the gas-phase abstraction IrCl3 + CH3 → IrCl2 + CH3Cl
functional: r²SCAN-D4//ωB97X-D3(BJ)
remark: the same calculation in ωB97M-V missed its lab check on transition metals' reaction enthalpies; strong spin-orbit coupling is left out
ΔH of reaction at 298 K: -76.1 kJ mol⁻¹

gas-phase reaction MoH2Cp2 + Si(NH2)4 → MoH(NH2)Cp2 + SiH(NH2)3, second reactant: a molecular model of an amino group; surface modeled: silicon nitride
functional: PW6B95-D3(BJ)//ωB97X-D3(BJ)
remark: not checked against measurements
ΔH of reaction at 298 K: 134.2 kJ mol⁻¹

gas-phase oxidative addition Ir(MeCp) + SiH4 → IrH(MeCp)(SiH3)
functional: r²SCAN-D4//ωB97X-D3(BJ)
remark: the same calculation in ωB97M-V missed its lab check on transition metals' reaction enthalpies; strong spin-orbit coupling is left out
ΔH of reaction at 298 K: -307.7 kJ mol⁻¹

gas-phase reaction AsH2(tBu) + NH3 → AsH(tBu)(NH2) + H2
functional: r²SCAN-D4//PBE0-D3(BJ)
remark: not checked against measurements
enthalpy change of the reaction at 298 K: 36.6 kJ mol⁻¹